First-principles data

At the DFT-HSE06 level, Y2GeI2 in R-3m shows a mobility of electrons along the channel of 138 cm²/(V s) and a rate at which polar phonons scatter the channel's electrons of 52.5 per ps.